Computed values

W(110) with adsorbed SiHF3 was studied in rev-vdW-DF2 (remark: some starts fell apart, so it may be short-lived), where its longest intra-adsorbate F-Si bond length equals 1.59 Å and its Si–H bond length in the adsorbate equals 1.47 Å.

Mo(321) with adsorbed SiHF3 was studied in rev-vdW-DF2 (remark: some starts fell apart, so it may be short-lived), where its longest intra-adsorbate F-Si bond length equals 1.61 Å and its Si–H bond length in the adsorbate equals 1.46 Å.

SiHF3/TaSi2(10-12) (Si-terminated) was studied in rev-vdW-DF2 (remark: some starts fell apart, so it may be short-lived), where its longest intra-adsorbate F-Si bond length equals 1.59 Å and its Si–H bond length in the adsorbate equals 1.47 Å.

SiF4 bound to the silicon-terminated (10-11) face of hexagonal-phase MoSi2 was studied in rev-vdW-DF2, where its longest intra-adsorbate F-Si bond length equals 1.58 Å.

Within rev-vdW-DF2, SiF4 adsorbed on Ir(211) precovered with 16.4 Si per nm² (1.09 nm² cell) (remark: the surface itself rearranges; the layer rearranges into a lower form than its reference; the layer is metastable) is found to have a longest intra-adsorbate F-Si bond length of 1.58 Å.

Within rev-vdW-DF2, SiF3I/t-WSi2(112) (Si-terminated) is found to have a longest intra-adsorbate F-Si bond length of 1.59 Å and a Si–I bond length in the adsorbate of 2.41 Å.